Within DFT-r2SCAN, B segregated at the fcc Cu Σ5 (210)[001] symmetric tilt GB (interstitial segregant, 7.0 atoms/nm² of boundary) is found to have a minimum B-Cu distance of 2.12 Å, a net Bader charge of the B solute atom of -0.37 e and an extra boundary-normal displacement of the grains compared with the clean boundary (positive = expansion) of 0.29 Å.

Ba on the Hf site in monoclinic hafnium oxide (defect charge of -2) was studied in DFT-r2SCAN (remark: such values missed their lab check), where its O 1s binding energy shift relative to defect-free bulk in the initial-state approximation (single atom 4.7 Å from the defect centre) equals -0.89 eV.